DFT results

| compound | symmetry | case | theory | strain along the (0001) plane normal [%] |
|---|---|---|---|---|
| TaNb5C6 | R32 | -1% biaxial strain in the (0001) plane | DFT (r2SCAN) | 0.370 |
| Bi$_{3}$SbSeTe$_{5}$ | R3m | +3% isotropic strain within the (0001) plane | HSE06+D3 | -3.336 |
| Hf2CS MAX phase | P63/mmc | -3% biaxial strain in the (0001) plane | DFT (r2SCAN) | 1.994 |
| Ti$_{2}$SiMoC$_{4}$ | P3m1 | -1% isotropic strain within the (0001) plane | DFT (r2SCAN) | 0.800 |